Relaxed structures from a DFT study of O at the Σ5 (310)[001] symmetric tilt grain boundary in fcc Ir

They can include metastable forms and reference structures, such as a clean host or a free molecule. Learned potentials proposed many of the starting structures, and made any amorphous part.

A periodic cell (Ir176O), relaxed in r2SCAN with the first 24 atoms held:
177
Lattice="7.69 6.0794 0 -7.69 6.0794 0 0 0 27.5599" pbc="T T T"
Ir -0.961 2.527 0.591
Ir 2.884 2.526 0.591
Ir -0.961 8.606 0.591
Ir 2.884 8.606 0.591
Ir -6.729 6.672 1.089
Ir -2.884 6.672 1.089
Ir 0.961 6.672 1.089
Ir 4.806 6.672 1.089
Ir -4.806 4.866 1.811
Ir -0.961 4.866 1.811
Ir 2.884 4.866 1.811
Ir -0.961 10.945 1.811
Ir -0.961 1.826 25.749
Ir -4.806 7.905 25.749
Ir -0.961 7.905 25.749
Ir 2.884 7.905 25.749
Ir -2.884 3.633 26.471
Ir 0.961 3.632 26.471
Ir -2.884 9.712 26.471
Ir 0.961 9.712 26.471
Ir -4.806 5.566 26.968
Ir -0.961 5.566 26.968
Ir 2.884 5.566 26.968
Ir 6.729 5.566 26.968
Ir -2.882 3.026 2.31
Ir 0.962 3.026 2.309
Ir -2.883 9.103 2.31
Ir 0.963 9.104 2.31
Ir -0.96 1.231 2.907
Ir -4.806 7.31 2.909
Ir -0.961 7.309 2.909
Ir 2.886 7.31 2.907
Ir -6.729 5.464 3.531
Ir -2.883 5.46 3.536
Ir 0.961 5.461 3.535
Ir 4.805 5.464 3.529
Ir -0.961 3.65 4.183
Ir 2.883 3.652 4.181
Ir -0.96 9.732 4.175
Ir 2.885 9.73 4.182
Ir 0.962 1.841 4.748
Ir -2.881 7.922 4.747
Ir 0.962 7.921 4.749
Ir 4.808 7.921 4.748
Ir -4.804 6.095 5.349
Ir 2.885 6.095 5.347
Ir 6.73 6.094 5.344
Ir -0.958 6.09 5.353
Ir -2.881 4.278 5.972
Ir 0.962 4.279 5.97
Ir 4.806 4.286 5.959
Ir 0.967 10.362 5.964
Ir -0.96 2.438 6.596
Ir 2.883 2.445 6.594
Ir -0.958 8.528 6.577
Ir 2.89 8.522 6.598
Ir -6.727 6.727 7.164
Ir -2.883 6.726 7.163
Ir 0.965 6.727 7.167
Ir 4.806 6.724 7.163
Ir -4.801 4.887 7.793
Ir -0.958 4.888 7.794
Ir 2.882 4.889 7.791
Ir -0.962 10.97 7.782
Ir -2.879 3.078 8.418
Ir 0.957 3.079 8.416
Ir -2.874 9.159 8.378
Ir 0.961 9.155 8.394
Ir -0.959 1.245 9.013
Ir -4.814 7.329 9.004
Ir -0.959 7.326 8.989
Ir 2.893 7.331 9.01
Ir -6.734 5.515 9.573
Ir -2.874 5.517 9.59
Ir 0.962 5.519 9.59
Ir 4.81 5.524 9.585
Ir -0.96 3.709 10.231
Ir 2.886 3.708 10.215
Ir -0.959 9.766 10.203
Ir 2.895 9.794 10.235
Ir 0.948 1.852 10.845
Ir 0.968 7.943 10.836
Ir -2.882 7.953 10.79
Ir 4.818 7.934 10.857
Ir -4.815 6.137 11.433
Ir 2.909 6.133 11.436
Ir 6.733 6.109 11.436
Ir -0.954 6.186 11.442
Ir -2.885 4.32 12.013
Ir 0.976 4.313 12.007
Ir 4.807 4.292 11.964
Ir 0.967 10.376 11.958
Ir 2.875 2.489 12.611
Ir -0.941 8.643 12.643
Ir 2.893 8.575 12.645
Ir -0.969 2.434 12.697
Ir -3.001 6.804 13.142
Ir -6.732 6.619 13.192
Ir 4.819 6.615 13.19
Ir 1.044 6.689 13.178
Ir -0.859 4.799 13.792
Ir 1.106 3.349 14.372
Ir -2.985 3.412 14.385
Ir -2.88 9.57 14.371
Ir 0.953 9.572 14.366
O -1.588 6.493 14.494
Ir -4.831 5.41 14.885
Ir 2.87 5.414 14.888
Ir 6.722 5.429 14.878
Ir 0.963 1.115 15.635
Ir 0.991 7.242 15.612
Ir 4.787 7.207 15.62
Ir -2.923 7.241 15.709
Ir -0.969 3.033 16.093
Ir -0.956 9.082 16.134
Ir 2.86 9.069 16.14
Ir 2.906 2.991 16.151
Ir -2.919 4.784 16.735
Ir 0.925 4.821 16.679
Ir 4.805 4.788 16.71
Ir 0.954 10.863 16.716
Ir 2.875 6.648 17.347
Ir 6.717 6.644 17.338
Ir -4.824 6.641 17.365
Ir -0.943 6.669 17.377
Ir -2.875 2.394 17.972
Ir 0.943 2.4 17.969
Ir -2.877 8.467 18.01
Ir 0.948 8.464 18.005
Ir -0.966 4.218 18.52
Ir -4.817 4.207 18.567
Ir 2.874 4.211 18.554
Ir -0.967 10.296 18.557
Ir -6.747 6.042 19.167
Ir -2.882 6.04 19.158
Ir 0.956 6.035 19.152
Ir 4.798 6.042 19.159
Ir -0.968 1.781 19.767
Ir -4.817 7.859 19.774
Ir -0.965 7.873 19.807
Ir 2.887 7.856 19.772
Ir -2.887 3.626 20.397
Ir 0.955 3.626 20.392
Ir -2.904 9.711 20.397
Ir 0.97 9.712 20.396
Ir -4.807 5.429 20.976
Ir -0.964 5.421 20.966
Ir 2.879 5.426 20.975
Ir 6.72 5.423 20.975
Ir 0.954 1.191 21.593
Ir -2.892 7.271 21.597
Ir 0.962 7.272 21.594
Ir 4.804 7.269 21.594
Ir -0.963 3.01 22.209
Ir 2.877 3.011 22.213
Ir -0.966 9.088 22.207
Ir 2.886 9.09 22.214
Ir -2.884 4.845 22.813
Ir 0.959 4.844 22.813
Ir 4.805 4.846 22.821
Ir 0.957 10.923 22.814
Ir -4.812 6.659 23.383
Ir -0.964 6.661 23.379
Ir 2.882 6.659 23.383
Ir 6.726 6.66 23.383
Ir -2.884 2.397 24.025
Ir 0.959 2.397 24.025
Ir -2.888 8.476 24.027
Ir 0.962 8.475 24.026
Ir -0.961 10.329 24.648
Ir -4.806 4.253 24.651
Ir -0.961 4.252 24.651
Ir 2.883 4.253 24.653
Ir -2.883 6.05 25.249
Ir 0.961 6.05 25.25
Ir -6.729 6.05 25.251
Ir 4.807 6.049 25.252

A slab (Ir176O), relaxed in r2SCAN with the first 24 atoms held:
177
Lattice="7.69 6.0794 0 -7.69 6.0794 0 0 0 39.18" pbc="T T F"
Ir -0.961 1.838 17.777
Ir -4.806 7.916 17.777
Ir -0.96 7.917 17.777
Ir 2.884 7.917 17.777
Ir -2.883 3.642 18.5
Ir 0.962 3.641 18.5
Ir -2.883 9.721 18.5
Ir 0.962 9.721 18.5
Ir -4.806 5.579 18.999
Ir -0.961 5.579 18.999
Ir 2.884 5.579 18.999
Ir 6.73 5.579 18.999
Ir -0.961 2.539 20.18
Ir 2.884 2.539 20.18
Ir -0.96 8.618 20.18
Ir 2.884 8.618 20.18
Ir -6.728 6.681 20.678
Ir -2.883 6.681 20.678
Ir 0.962 6.681 20.678
Ir 4.807 6.681 20.678
Ir -4.806 4.878 21.401
Ir -0.961 4.878 21.401
Ir 2.884 4.877 21.401
Ir -0.96 10.957 21.401
Ir -2.888 3.672 6.49
Ir 0.957 3.672 6.49
Ir -2.888 9.751 6.49
Ir 0.957 9.751 6.49
Ir -4.81 5.445 7.029
Ir -0.965 5.445 7.03
Ir 2.88 5.445 7.029
Ir 6.725 5.445 7.029
Ir 0.959 1.214 7.559
Ir -2.886 7.293 7.559
Ir 0.959 7.293 7.559
Ir 4.804 7.293 7.559
Ir -0.965 3.026 8.088
Ir 2.88 3.026 8.088
Ir -0.965 9.105 8.088
Ir 2.88 9.105 8.088
Ir -2.885 4.899 8.759
Ir 0.96 4.899 8.759
Ir 4.805 4.899 8.759
Ir 0.96 10.979 8.759
Ir -4.807 6.736 9.355
Ir -0.962 6.736 9.355
Ir 2.883 6.736 9.355
Ir 6.728 6.736 9.355
Ir -2.885 2.44 9.961
Ir 0.96 2.439 9.961
Ir -2.885 8.519 9.961
Ir 0.96 8.519 9.961
Ir -4.807 4.262 10.563
Ir -0.962 4.262 10.563
Ir 2.883 4.262 10.563
Ir -0.962 10.341 10.563
Ir -6.73 6.092 11.166
Ir -2.885 6.092 11.166
Ir 0.96 6.092 11.166
Ir 4.805 6.092 11.166
Ir -0.963 1.833 11.796
Ir -4.808 7.913 11.796
Ir -0.963 7.912 11.796
Ir 2.882 7.912 11.796
Ir -2.885 3.655 12.393
Ir 0.96 3.655 12.393
Ir -2.885 9.735 12.393
Ir 0.96 9.735 12.393
Ir -4.806 5.466 12.983
Ir -0.961 5.466 12.983
Ir 2.884 5.466 12.983
Ir 6.729 5.466 12.983
Ir 0.96 1.23 13.616
Ir -2.885 7.309 13.616
Ir 0.96 7.309 13.616
Ir 4.805 7.309 13.616
Ir -0.962 3.044 14.23
Ir 2.883 3.044 14.23
Ir -0.962 9.124 14.23
Ir 2.883 9.124 14.23
Ir -2.885 4.872 14.827
Ir 0.96 4.872 14.827
Ir 4.805 4.872 14.827
Ir 0.96 10.951 14.826
Ir -4.806 6.686 15.397
Ir -0.961 6.686 15.398
Ir 2.884 6.686 15.398
Ir 6.729 6.686 15.398
Ir -2.884 2.422 16.051
Ir 0.961 2.422 16.051
Ir -2.884 8.502 16.051
Ir 0.961 8.502 16.051
Ir -4.805 4.273 16.672
Ir -0.961 4.273 16.672
Ir 2.884 4.273 16.672
Ir -0.96 10.353 16.672
Ir -6.728 6.066 17.275
Ir -2.884 6.066 17.275
Ir 0.962 6.066 17.275
Ir 4.806 6.066 17.275
Ir -2.884 3.026 21.904
Ir 0.962 3.026 21.903
Ir -2.884 9.106 21.902
Ir 0.961 9.106 21.904
Ir -0.961 1.234 22.507
Ir -4.805 7.312 22.509
Ir -0.961 7.314 22.507
Ir 2.885 7.311 22.504
Ir -6.73 5.462 23.126
Ir -2.883 5.463 23.126
Ir 0.96 5.462 23.129
Ir 4.807 5.461 23.129
Ir -0.962 3.645 23.782
Ir 2.884 3.646 23.782
Ir -0.96 9.724 23.782
Ir 2.884 9.725 23.776
Ir 0.958 1.834 24.353
Ir -2.883 7.913 24.353
Ir 0.96 7.91 24.352
Ir 4.805 7.911 24.352
Ir -4.807 6.086 24.94
Ir -0.963 6.083 24.95
Ir 2.884 6.083 24.947
Ir 6.73 6.083 24.95
Ir -2.891 4.269 25.563
Ir 0.959 4.268 25.564
Ir 4.807 4.268 25.564
Ir 0.966 10.348 25.563
Ir -0.965 2.427 26.2
Ir 2.883 2.425 26.195
Ir -0.958 8.506 26.199
Ir 2.884 8.504 26.193
Ir -6.732 6.698 26.788
Ir -2.883 6.699 26.787
Ir 0.959 6.691 26.783
Ir 4.806 6.692 26.783
Ir -4.807 4.879 27.363
Ir -0.972 4.873 27.387
Ir 2.882 4.871 27.378
Ir -0.954 10.951 27.387
Ir 0.951 3.05 28.012
Ir -2.891 3.054 28.014
Ir -2.877 9.128 28.012
Ir 0.966 9.134 28.014
Ir -0.965 1.213 28.63
Ir -4.808 7.306 28.619
Ir -0.959 7.292 28.629
Ir 2.882 7.305 28.602
Ir -6.715 5.478 29.208
Ir -2.899 5.479 29.209
Ir 0.957 5.474 29.216
Ir 4.808 5.474 29.213
Ir -0.968 3.705 29.831
Ir 2.883 3.678 29.813
Ir -0.957 9.785 29.831
Ir 2.883 9.764 29.853
Ir 0.952 1.851 30.426
Ir -2.877 7.931 30.427
Ir 0.953 7.941 30.406
Ir 4.81 7.942 30.406
Ir 2.882 6.043 30.983
Ir -4.809 6.075 31.083
Ir -0.92 6.065 31.163
Ir 6.68 6.064 31.166
Ir 0.962 4.238 31.611
Ir 4.8 4.238 31.61
Ir -2.879 4.268 31.619
Ir 0.951 10.348 31.619
Ir -0.98 2.4 32.152
Ir 2.881 2.404 32.152
Ir -0.948 8.479 32.152
Ir 2.88 8.534 32.179
Ir -6.729 6.704 32.691
Ir -2.89 6.705 32.692
Ir 1.073 6.712 32.716
Ir 4.688 6.715 32.718
O 2.881 7.21 33.703

A slab (Ir175O), relaxed in r2SCAN with the first 24 atoms held:
176
Lattice="7.69 6.0794 0 -7.69 6.0794 0 0 0 39.18" pbc="T T F"
Ir -0.961 1.838 17.777
Ir -4.806 7.916 17.777
Ir -0.96 7.917 17.777
Ir 2.884 7.917 17.777
Ir -2.883 3.642 18.5
Ir 0.962 3.641 18.5
Ir -2.883 9.721 18.5
Ir 0.962 9.721 18.5
Ir -4.806 5.579 18.999
Ir -0.961 5.579 18.999
Ir 2.884 5.579 18.999
Ir 6.73 5.579 18.999
Ir -0.961 2.539 20.18
Ir 2.884 2.539 20.18
Ir -0.96 8.618 20.18
Ir 2.884 8.618 20.18
Ir -6.728 6.681 20.678
Ir -2.883 6.681 20.678
Ir 0.962 6.681 20.678
Ir 4.807 6.681 20.678
Ir -4.806 4.878 21.401
Ir -0.961 4.878 21.401
Ir 2.884 4.877 21.401
Ir -0.96 10.957 21.401
Ir -2.887 3.67 6.491
Ir 0.958 3.67 6.491
Ir -2.888 9.75 6.491
Ir 0.958 9.75 6.491
Ir -4.81 5.444 7.031
Ir -0.965 5.444 7.031
Ir 2.88 5.444 7.031
Ir 6.725 5.444 7.031
Ir 0.959 1.212 7.56
Ir -2.886 7.292 7.56
Ir 0.959 7.292 7.56
Ir 4.804 7.292 7.56
Ir -0.964 3.025 8.09
Ir 2.88 3.025 8.09
Ir -0.965 9.104 8.09
Ir 2.88 9.104 8.09
Ir -2.885 4.898 8.761
Ir 0.96 4.898 8.761
Ir 4.805 4.898 8.761
Ir 0.96 10.977 8.761
Ir -4.807 6.735 9.356
Ir -0.962 6.735 9.356
Ir 2.883 6.735 9.356
Ir 6.728 6.735 9.356
Ir -2.884 2.438 9.962
Ir 0.96 2.438 9.962
Ir -2.885 8.518 9.962
Ir 0.96 8.518 9.962
Ir -4.807 4.261 10.564
Ir -0.962 4.261 10.564
Ir 2.883 4.261 10.564
Ir -0.962 10.34 10.564
Ir -6.73 6.091 11.168
Ir -2.885 6.091 11.168
Ir 0.96 6.091 11.168
Ir 4.805 6.091 11.168
Ir -0.963 1.832 11.797
Ir -4.808 7.912 11.797
Ir -0.963 7.912 11.797
Ir 2.882 7.912 11.797
Ir -2.885 3.654 12.394
Ir 0.96 3.654 12.394
Ir -2.885 9.734 12.394
Ir 0.96 9.734 12.394
Ir -4.806 5.465 12.984
Ir -0.961 5.465 12.984
Ir 2.884 5.465 12.984
Ir 6.729 5.465 12.984
Ir 0.96 1.229 13.616
Ir -2.885 7.308 13.616
Ir 0.961 7.308 13.616
Ir 4.805 7.308 13.616
Ir -0.962 3.044 14.231
Ir 2.883 3.043 14.231
Ir -0.962 9.123 14.231
Ir 2.883 9.123 14.231
Ir -2.885 4.872 14.827
Ir 0.96 4.872 14.827
Ir 4.805 4.872 14.827
Ir 0.96 10.951 14.827
Ir -4.806 6.685 15.398
Ir -0.961 6.685 15.398
Ir 2.884 6.685 15.398
Ir 6.729 6.685 15.398
Ir -2.884 2.422 16.052
Ir 0.961 2.422 16.051
Ir -2.884 8.501 16.052
Ir 0.961 8.501 16.051
Ir -4.806 4.273 16.672
Ir -0.96 4.273 16.672
Ir 2.885 4.273 16.673
Ir -0.96 10.352 16.672
Ir -6.728 6.066 17.274
Ir -2.883 6.066 17.275
Ir 0.961 6.066 17.275
Ir 4.807 6.067 17.276
Ir -2.883 3.025 21.906
Ir 0.962 3.028 21.904
Ir -2.883 9.107 21.906
Ir 0.961 9.107 21.904
Ir -0.962 1.234 22.504
Ir -4.805 7.314 22.505
Ir -0.961 7.314 22.505
Ir 2.886 7.313 22.504
Ir -6.73 5.462 23.126
Ir -2.884 5.463 23.125
Ir 0.962 5.461 23.126
Ir 4.806 5.457 23.134
Ir -0.96 3.647 23.779
Ir 2.882 3.646 23.782
Ir -0.96 9.725 23.782
Ir 2.882 9.726 23.78
Ir -2.885 7.913 24.349
Ir 4.805 7.91 24.349
Ir 0.961 1.832 24.352
Ir 0.961 7.912 24.351
Ir -4.808 6.085 24.945
Ir -0.96 6.085 24.945
Ir 2.889 6.081 24.95
Ir 6.722 6.082 24.951
Ir -2.884 4.271 25.556
Ir 0.962 4.271 25.56
Ir 4.806 4.263 25.583
Ir 0.959 10.349 25.561
Ir -0.956 2.43 26.194
Ir 2.882 2.423 26.197
Ir -0.961 8.504 26.196
Ir 2.878 8.509 26.194
Ir -6.734 6.698 26.779
Ir -2.884 6.695 26.779
Ir 0.964 6.697 26.78
Ir 4.804 6.704 26.767
Ir -4.812 4.873 27.376
Ir -0.958 4.873 27.378
Ir 2.876 4.873 27.409
Ir -0.955 10.953 27.409
Ir 0.967 3.045 28.017
Ir -2.885 3.056 28.002
Ir -2.884 9.136 28
Ir 0.953 9.126 28.018
Ir -0.968 1.22 28.602
Ir -4.801 7.297 28.619
Ir -0.967 7.297 28.618
Ir 2.89 7.299 28.601
Ir -6.724 5.491 29.209
Ir -2.885 5.478 29.225
Ir 0.956 5.491 29.209
Ir 4.805 5.479 29.239
Ir -0.957 3.695 29.813
Ir 2.873 3.692 29.82
Ir -0.952 9.771 29.82
Ir 2.878 9.774 29.813
Ir 0.983 1.875 30.438
Ir -2.885 7.891 30.377
Ir 4.805 7.929 30.395
Ir 0.937 7.955 30.437
Ir -4.777 6.064 31.079
Ir -0.996 6.063 31.077
Ir 2.878 6.07 31.086
Ir 6.729 6.069 31.085
Ir -2.885 4.215 31.55
Ir 0.943 4.261 31.617
Ir 0.976 10.34 31.618
Ir 4.803 4.279 31.657
Ir -0.956 2.409 32.138
Ir 2.872 8.489 32.137
Ir 2.986 2.369 32.191
Ir -1.069 8.446 32.197
Ir -6.679 6.716 32.667
Ir 0.904 6.718 32.666
Ir 4.804 6.772 32.692
O -2.881 8.908 33.097

A slab (Ir175), relaxed in r2SCAN with the first 24 atoms held:
175
Lattice="7.69 6.0794 0 -7.69 6.0794 0 0 0 39.18" pbc="T T F"
Ir -0.96 1.837 17.777
Ir -4.805 7.917 17.777
Ir -0.961 7.917 17.777
Ir 2.885 7.917 17.777
Ir -2.883 3.641 18.5
Ir 0.962 3.641 18.5
Ir -2.883 9.721 18.5
Ir 0.962 9.721 18.5
Ir -4.805 5.579 18.999
Ir -0.96 5.579 18.999
Ir 2.884 5.579 18.999
Ir 6.729 5.579 18.999
Ir -0.96 2.539 20.18
Ir 2.885 2.539 20.18
Ir -0.961 8.618 20.18
Ir 2.884 8.618 20.18
Ir -6.728 6.681 20.678
Ir -2.883 6.681 20.678
Ir 0.962 6.681 20.678
Ir 4.807 6.681 20.678
Ir -4.805 4.877 21.401
Ir -0.96 4.877 21.401
Ir 2.884 4.877 21.401
Ir -0.96 10.957 21.401
Ir -2.887 3.672 6.491
Ir 0.957 3.672 6.491
Ir -2.888 9.752 6.491
Ir 0.958 9.752 6.491
Ir -4.81 5.446 7.031
Ir -0.965 5.446 7.031
Ir 2.88 5.446 7.031
Ir 6.725 5.446 7.031
Ir 0.959 1.214 7.56
Ir -2.886 7.293 7.56
Ir 0.959 7.293 7.56
Ir 4.804 7.293 7.56
Ir -0.964 3.027 8.089
Ir 2.88 3.027 8.089
Ir -0.964 9.106 8.089
Ir 2.88 9.106 8.089
Ir -2.885 4.9 8.761
Ir 0.96 4.9 8.761
Ir 4.805 4.9 8.761
Ir 0.96 10.979 8.761
Ir -4.807 6.737 9.356
Ir -0.962 6.737 9.356
Ir 2.883 6.737 9.356
Ir 6.728 6.736 9.356
Ir -2.884 2.44 9.962
Ir 0.96 2.44 9.962
Ir -2.885 8.519 9.962
Ir 0.96 8.519 9.962
Ir -4.807 4.262 10.564
Ir -0.962 4.262 10.564
Ir 2.883 4.262 10.564
Ir -0.962 10.342 10.564
Ir -6.73 6.092 11.167
Ir -2.885 6.092 11.167
Ir 0.96 6.092 11.167
Ir 4.805 6.092 11.167
Ir -0.963 1.833 11.797
Ir -4.808 7.913 11.797
Ir -0.963 7.913 11.797
Ir 2.882 7.913 11.797
Ir -2.885 3.655 12.394
Ir 0.96 3.655 12.394
Ir -2.885 9.735 12.394
Ir 0.96 9.735 12.394
Ir -4.806 5.466 12.984
Ir -0.961 5.466 12.984
Ir 2.884 5.466 12.984
Ir 6.729 5.466 12.984
Ir 0.96 1.23 13.616
Ir -2.885 7.309 13.616
Ir 0.961 7.309 13.616
Ir 4.806 7.309 13.616
Ir -0.962 3.044 14.231
Ir 2.883 3.044 14.231
Ir -0.962 9.123 14.231
Ir 2.883 9.124 14.231
Ir -2.885 4.872 14.827
Ir 0.96 4.872 14.827
Ir 4.805 4.872 14.827
Ir 0.96 10.951 14.827
Ir -4.806 6.686 15.398
Ir -0.961 6.686 15.398
Ir 2.884 6.685 15.398
Ir 6.729 6.686 15.398
Ir -2.884 2.422 16.052
Ir 0.961 2.422 16.051
Ir -2.884 8.502 16.052
Ir 0.961 8.502 16.051
Ir -4.805 4.273 16.672
Ir -0.96 4.273 16.672
Ir 2.885 4.273 16.672
Ir -0.96 10.353 16.672
Ir -6.728 6.066 17.274
Ir -2.883 6.066 17.275
Ir 0.961 6.066 17.274
Ir 4.807 6.066 17.275
Ir -2.883 3.026 21.903
Ir 0.962 3.026 21.905
Ir -2.884 9.106 21.908
Ir 0.961 9.105 21.904
Ir -0.962 1.233 22.506
Ir -4.805 7.313 22.505
Ir -0.961 7.313 22.505
Ir 2.887 7.313 22.505
Ir -6.73 5.462 23.127
Ir -2.883 5.462 23.125
Ir 0.963 5.462 23.127
Ir 4.806 5.457 23.137
Ir -0.961 3.646 23.779
Ir 2.882 3.646 23.782
Ir -0.96 9.725 23.782
Ir 2.884 9.725 23.779
Ir 0.961 1.831 24.351
Ir -2.885 7.913 24.351
Ir 0.96 7.912 24.351
Ir 4.805 7.91 24.354
Ir -4.807 6.085 24.946
Ir -0.961 6.085 24.947
Ir 2.883 6.082 24.948
Ir 6.728 6.083 24.948
Ir -2.884 4.269 25.558
Ir 0.96 4.269 25.558
Ir 4.806 4.262 25.587
Ir 0.962 10.347 25.559
Ir -0.961 2.425 26.192
Ir 2.883 2.425 26.199
Ir -0.961 8.505 26.198
Ir 2.884 8.504 26.191
Ir -6.727 6.697 26.779
Ir -2.884 6.698 26.783
Ir 0.958 6.697 26.78
Ir 4.805 6.692 26.779
Ir -4.805 4.873 27.378
Ir -0.965 4.874 27.379
Ir 2.87 4.873 27.402
Ir -0.948 10.954 27.401
Ir -2.885 3.053 28.003
Ir 0.961 3.052 28.009
Ir -2.883 9.129 28.01
Ir 0.959 9.133 28.009
Ir -0.956 1.222 28.61
Ir -4.8 7.3 28.619
Ir -0.968 7.3 28.621
Ir 2.878 7.3 28.61
Ir -6.721 5.481 29.211
Ir -2.886 5.496 29.235
Ir 0.954 5.481 29.211
Ir 4.805 5.484 29.215
Ir -0.964 3.699 29.81
Ir 2.887 3.688 29.829
Ir -0.964 9.768 29.828
Ir 2.886 9.778 29.811
Ir 0.955 1.863 30.403
Ir 0.966 7.943 30.403
Ir 4.805 7.927 30.404
Ir -2.885 7.905 30.485
Ir -4.771 6.086 31.083
Ir -1.004 6.085 31.086
Ir 2.89 6.056 31.085
Ir 6.717 6.055 31.084
Ir -2.885 4.22 31.553
Ir 4.805 4.222 31.62
Ir 0.929 4.266 31.618
Ir 0.989 10.346 31.619
Ir -0.962 2.4 32.133
Ir 2.847 2.413 32.127
Ir -0.928 8.495 32.127
Ir 2.879 8.481 32.134
Ir -6.708 6.706 32.657
Ir 0.934 6.706 32.657
Ir 4.804 6.709 32.685

A slab (Ir175O), relaxed in r2SCAN with the first 24 atoms held:
176
Lattice="7.69 6.0794 0 -7.69 6.0794 0 0 0 39.18" pbc="T T F"
Ir -0.961 1.838 17.777
Ir -4.806 7.916 17.777
Ir -0.96 7.917 17.777
Ir 2.884 7.917 17.777
Ir -2.883 3.642 18.5
Ir 0.962 3.641 18.5
Ir -2.883 9.721 18.5
Ir 0.962 9.721 18.5
Ir -4.806 5.579 18.999
Ir -0.961 5.579 18.999
Ir 2.884 5.579 18.999
Ir 6.73 5.579 18.999
Ir -0.961 2.539 20.18
Ir 2.884 2.539 20.18
Ir -0.96 8.618 20.18
Ir 2.884 8.618 20.18
Ir -6.728 6.681 20.678
Ir -2.883 6.681 20.678
Ir 0.962 6.681 20.678
Ir 4.807 6.681 20.678
Ir -4.806 4.878 21.401
Ir -0.961 4.878 21.401
Ir 2.884 4.877 21.401
Ir -0.96 10.957 21.401
Ir -2.888 3.673 6.489
Ir 0.957 3.673 6.489
Ir -2.888 9.753 6.489
Ir 0.957 9.753 6.489
Ir -4.81 5.446 7.029
Ir -0.965 5.446 7.029
Ir 2.88 5.446 7.029
Ir 6.725 5.446 7.029
Ir 0.959 1.215 7.558
Ir -2.886 7.294 7.558
Ir 0.959 7.294 7.558
Ir 4.804 7.294 7.558
Ir -0.965 3.027 8.088
Ir 2.88 3.027 8.088
Ir -0.965 9.107 8.088
Ir 2.88 9.107 8.088
Ir -2.885 4.9 8.759
Ir 0.96 4.901 8.759
Ir 4.805 4.901 8.759
Ir 0.96 10.98 8.759
Ir -4.807 6.737 9.354
Ir -0.962 6.737 9.354
Ir 2.883 6.737 9.354
Ir 6.728 6.737 9.354
Ir -2.885 2.441 9.96
Ir 0.96 2.441 9.96
Ir -2.885 8.52 9.96
Ir 0.96 8.52 9.96
Ir -4.807 4.263 10.562
Ir -0.962 4.263 10.563
Ir 2.883 4.263 10.562
Ir -0.962 10.342 10.562
Ir -6.73 6.093 11.166
Ir -2.885 6.093 11.166
Ir 0.96 6.093 11.166
Ir 4.805 6.093 11.166
Ir -0.963 1.834 11.795
Ir -4.808 7.913 11.795
Ir -0.963 7.913 11.795
Ir 2.882 7.913 11.795
Ir -2.885 3.656 12.393
Ir 0.96 3.656 12.393
Ir -2.885 9.735 12.393
Ir 0.96 9.735 12.393
Ir -4.806 5.467 12.983
Ir -0.961 5.467 12.983
Ir 2.884 5.467 12.983
Ir 6.729 5.467 12.983
Ir 0.96 1.23 13.615
Ir -2.884 7.31 13.615
Ir 0.96 7.31 13.615
Ir 4.805 7.31 13.615
Ir -0.962 3.045 14.23
Ir 2.883 3.045 14.23
Ir -0.962 9.124 14.23
Ir 2.883 9.124 14.23
Ir -2.885 4.873 14.826
Ir 0.96 4.873 14.826
Ir 4.805 4.872 14.826
Ir 0.96 10.952 14.826
Ir -4.806 6.686 15.397
Ir -0.961 6.686 15.397
Ir 2.884 6.686 15.397
Ir 6.729 6.686 15.397
Ir -2.884 2.422 16.051
Ir 0.961 2.423 16.051
Ir -2.884 8.502 16.051
Ir 0.961 8.502 16.051
Ir -4.805 4.274 16.672
Ir -0.96 4.273 16.672
Ir 2.884 4.273 16.672
Ir -0.96 10.353 16.672
Ir -6.729 6.066 17.274
Ir -2.883 6.067 17.275
Ir 0.962 6.066 17.274
Ir 4.807 6.066 17.275
Ir -2.884 3.026 21.91
Ir 0.961 3.026 21.905
Ir -2.882 9.105 21.903
Ir 0.962 9.107 21.905
Ir -0.96 1.233 22.506
Ir -4.803 7.313 22.505
Ir -0.963 7.313 22.505
Ir 2.883 7.313 22.505
Ir -6.727 5.462 23.128
Ir -2.884 5.457 23.136
Ir 0.959 5.463 23.125
Ir 4.805 5.461 23.126
Ir -0.96 3.646 23.78
Ir 2.883 3.646 23.78
Ir -0.962 9.727 23.781
Ir 2.881 9.725 23.782
Ir 0.96 1.831 24.349
Ir 4.807 7.913 24.348
Ir -2.885 7.909 24.355
Ir 0.959 7.911 24.351
Ir -4.805 6.081 24.948
Ir -0.962 6.083 24.948
Ir 2.88 6.085 24.947
Ir 6.727 6.082 24.953
Ir -2.883 4.261 25.583
Ir 0.961 4.268 25.559
Ir 4.803 4.267 25.561
Ir 0.958 10.348 25.561
Ir -0.959 2.425 26.195
Ir 2.885 2.425 26.191
Ir -0.963 8.502 26.196
Ir 2.876 8.508 26.202
Ir -6.725 6.697 26.783
Ir -2.886 6.693 26.782
Ir 0.962 6.697 26.78
Ir 4.802 6.701 26.771
Ir -4.818 4.873 27.402
Ir -0.949 4.875 27.399
Ir 2.886 4.871 27.381
Ir -0.972 10.951 27.384
Ir -2.883 3.055 28.004
Ir 0.956 3.054 28.002
Ir -2.884 9.128 28.019
Ir 0.956 9.126 28.019
Ir -0.973 1.223 28.609
Ir -4.81 7.306 28.612
Ir -0.96 7.303 28.621
Ir 2.899 7.294 28.607
Ir -6.737 5.477 29.206
Ir -2.88 5.492 29.223
Ir 0.963 5.483 29.21
Ir 4.809 5.478 29.247
Ir -0.97 3.681 29.823
Ir 2.896 3.699 29.822
Ir -0.963 9.774 29.816
Ir 2.894 9.751 29.813
Ir 0.954 1.861 30.388
Ir -2.89 7.922 30.433
Ir 0.944 7.935 30.419
Ir 4.805 7.903 30.477
Ir 6.706 6.098 31.045
Ir -4.816 6.042 31.07
Ir -0.977 6.076 31.079
Ir 2.921 6.077 31.084
Ir -2.885 4.204 31.62
Ir 0.983 4.264 31.615
Ir 4.733 4.305 31.635
Ir 0.966 10.354 31.602
Ir -0.926 2.417 32.127
Ir 2.839 2.373 32.13
Ir 2.856 8.495 32.122
Ir -0.854 8.433 32.294
Ir -2.928 6.628 32.685
Ir -6.763 6.712 32.662
Ir 0.988 6.692 32.653
O -1.987 9.697 33.146
